At the the Boltzmann equation for a metal (r2SCAN, scaled by Ziman's formula, with PBEsol's spin-orbit correction) level, Zr2ScSb [No. 63] shows an electrical resistivity due to phonon scattering at 77 K in the Ziman approximation, using r2SCAN with any correction for spin-orbit interaction of 12.35 μΩ·cm.

At the the Boltzmann equation for a metal (r2SCAN, scaled by Ziman's formula, with PBEsol's spin-orbit correction) level, Sc3Te2Se2 [No. 12] shows an electrical resistivity due to phonon scattering at 77 K in the Ziman approximation, using r2SCAN with any correction for spin-orbit interaction of 8.01 μΩ·cm.

According to the Boltzmann equation for a metal (r2SCAN, scaled by Ziman's formula, with PBEsol's spin-orbit correction), SnHf2P [No. 194] has an electrical resistivity due to phonon scattering at 77 K in the Ziman approximation, using r2SCAN with any correction for spin-orbit interaction of 13.04 μΩ·cm.

At the the Boltzmann equation for a metal (r2SCAN, scaled by Ziman's formula, with PBEsol's spin-orbit correction) level, beta-WB [Cmcm] shows an electrical resistivity due to phonon scattering at 77 K in the Ziman approximation, using r2SCAN with any correction for spin-orbit interaction of 1.88 μΩ·cm.

At the the Boltzmann equation for a metal (r2SCAN, scaled by Ziman's formula, with PBEsol's spin-orbit correction) level, Tl2Li5 [No. 166] shows an electrical resistivity due to phonon scattering at 77 K in the Ziman approximation, using r2SCAN with any correction for spin-orbit interaction of 4.60 μΩ·cm.

At the the Boltzmann equation for a metal (r2SCAN, scaled by Ziman's formula, with PBEsol's spin-orbit correction) level, ReSc3O [No. 12] shows an electrical resistivity due to phonon scattering at 77 K in the Ziman approximation, using r2SCAN with any correction for spin-orbit interaction of 9.88 μΩ·cm.

At the the Boltzmann equation for a metal (r2SCAN, scaled by Ziman's formula, with PBEsol's spin-orbit correction) level, BeSc6Te2 [No. 189] shows an electrical resistivity due to phonon scattering at 77 K in the Ziman approximation, using r2SCAN with any correction for spin-orbit interaction of 24.81 μΩ·cm.

At the the Boltzmann equation for a metal (r2SCAN, scaled by Ziman's formula, with PBEsol's spin-orbit correction) level, NbTe3 [No. 63] shows an electrical resistivity due to phonon scattering at 77 K in the Ziman approximation, using r2SCAN with any correction for spin-orbit interaction of 12.62 μΩ·cm.

According to the Boltzmann equation for a metal (r2SCAN, scaled by Ziman's formula, with PBEsol's spin-orbit correction), GaZrHf2C [No. 63] has an electrical resistivity due to phonon scattering at 77 K in the Ziman approximation, using r2SCAN with any correction for spin-orbit interaction of 4.82 μΩ·cm.

According to the Boltzmann equation for a metal (r2SCAN, scaled by Ziman's formula, with PBEsol's spin-orbit correction), AuPt [No. 166] has an electrical resistivity due to phonon scattering at 77 K in the Ziman approximation, using r2SCAN with any correction for spin-orbit interaction of 1.16 μΩ·cm.

According to the Boltzmann equation for a metal (r2SCAN, scaled by Ziman's formula, with PBEsol's spin-orbit correction), CsIr2P2 [I4/mmm] has an electrical resistivity due to phonon scattering at 77 K in the Ziman approximation, using r2SCAN with any correction for spin-orbit interaction of 3.11 μΩ·cm.

At the the Boltzmann equation for a metal (r2SCAN, scaled by Ziman's formula, with PBEsol's spin-orbit correction) level, CuHf5Sb3 [No. 193] shows an electrical resistivity due to phonon scattering at 77 K in the Ziman approximation, using r2SCAN with any correction for spin-orbit interaction of 10.25 μΩ·cm.

According to the Boltzmann equation for a metal (r2SCAN, scaled by Ziman's formula, with PBEsol's spin-orbit correction), BiTlK [No. 12] has an electrical resistivity due to phonon scattering at 77 K in the Ziman approximation, using r2SCAN with any correction for spin-orbit interaction of 55.89 μΩ·cm.

According to the Boltzmann equation for a metal (r2SCAN, scaled by Ziman's formula, with PBEsol's spin-orbit correction), Sn2CuZr [No. 129] has an electrical resistivity due to phonon scattering at 77 K in the Ziman approximation, using r2SCAN with any correction for spin-orbit interaction of 5.90 μΩ·cm.

At the the Boltzmann equation for a metal (r2SCAN, scaled by Ziman's formula, with PBEsol's spin-orbit correction) level, YHf2N3 [I4/mmm] shows an electrical resistivity due to phonon scattering at 77 K in the Ziman approximation, using r2SCAN with any correction for spin-orbit interaction of 2.35 μΩ·cm.

At the the Boltzmann equation for a metal (r2SCAN, scaled by Ziman's formula, with PBEsol's spin-orbit correction) level, Nb2LuB4 [No. 71] shows an electrical resistivity due to phonon scattering at 77 K in the Ziman approximation, using r2SCAN with any correction for spin-orbit interaction of 0.86 μΩ·cm.

At the the Boltzmann equation for a metal (r2SCAN, scaled by Ziman's formula, with PBEsol's spin-orbit correction) level, TiHf4C5 [No. 166] (spin-orbit: if heavy) shows an electrical resistivity due to phonon scattering at 77 K in the Ziman approximation, using r2SCAN with any correction for spin-orbit interaction of 1.08 μΩ·cm.

At the the Boltzmann equation for a metal (r2SCAN, scaled by Ziman's formula, with PBEsol's spin-orbit correction) level, Pb3CuZr5 [No. 193] shows an electrical resistivity due to phonon scattering at 77 K in the Ziman approximation, using r2SCAN with any correction for spin-orbit interaction of 18.14 μΩ·cm.

At the the Boltzmann equation for a metal (r2SCAN, scaled by Ziman's formula, with PBEsol's spin-orbit correction) level, TlSc4N3 [P63/mmc] shows an electrical resistivity due to phonon scattering at 77 K in the Ziman approximation, using r2SCAN with any correction for spin-orbit interaction of 1.68 μΩ·cm.

At the the Boltzmann equation for a metal (r2SCAN, scaled by Ziman's formula, with PBEsol's spin-orbit correction) level, Au7Cs3 [No. 65] shows an electrical resistivity due to phonon scattering at 77 K in the Ziman approximation, using r2SCAN with any correction for spin-orbit interaction of 18.65 μΩ·cm.

At the the Boltzmann equation for a metal (r2SCAN, scaled by Ziman's formula, with PBEsol's spin-orbit correction) level, CaAuGa [Pnma] shows an electrical resistivity due to phonon scattering at 77 K in the Ziman approximation, using r2SCAN with any correction for spin-orbit interaction of 7.56 μΩ·cm.

At the the Boltzmann equation for a metal (r2SCAN, scaled by Ziman's formula, with PBEsol's spin-orbit correction) level, NaAc3Se4 [Pm-3m] shows an electrical resistivity due to phonon scattering at 77 K in the Ziman approximation, using r2SCAN with any correction for spin-orbit interaction of 4.52 μΩ·cm.

At the the Boltzmann equation for a metal (r2SCAN, scaled by Ziman's formula, with PBEsol's spin-orbit correction) level, Pt3YGe [No. 99] shows an electrical resistivity due to phonon scattering at 77 K in the Ziman approximation, using r2SCAN with any correction for spin-orbit interaction of 4.24 μΩ·cm.

At the the Boltzmann equation for a metal (r2SCAN, scaled by Ziman's formula, with PBEsol's spin-orbit correction) level, RuIr2 [P-3m1] shows an electrical resistivity due to phonon scattering at 77 K in the Ziman approximation, using r2SCAN with any correction for spin-orbit interaction of 1.10 μΩ·cm.